Computed values

1. (0001) face of beta-Si₃N₄ bearing 6.0 NH₂ and 6.0 NH species per square nanometre, C atom (in C5H13O2Si; bonded to 3 H and O; 3.2 Å above the adsorbate-free surface's top heavy atom) of the adsorbed product of the step N-H* + Si(nPr)(OMe)3 → N-Si(nPr)(OMe)2* + MeOH, coverage 0.67 per nm²: r²SCAN ΔSCF on r²SCAN+rVV10 geometries (remark: not checked against measurements; the product may have lower forms) core-level C 1s binding-energy shift (relative to C bonded to 3 H and O in gaseous Si(nPr)(OMe)3) -1.10 eV, initial-state part of the C 1s shift (relative to C bonded to 3 H and O in gaseous Si(nPr)(OMe)3) -0.22 eV, final-state (screening) part of the C 1s shift (relative to C bonded to 3 H and O in gaseous Si(nPr)(OMe)3) -0.88 eV
2. CH₃-capped (101) facet of SiO₂ in the α-cristobalite phase with 4.9 Si–CH₃ bonds per nm², C atom (in C5H8O2; bonded to H and 2 C) of reacted acetylacetone (enol) (turned into C6H11O2 (with CH3 from the slab, on Si)), coverage 0.61 per nm²: PBEsol ΔSCF on r²SCAN+rVV10 geometries (remark: not checked against measurements; other products may be lower) core-level C 1s binding-energy shift (relative to C bonded to H and 2 C in gaseous Hacac) -1.45 eV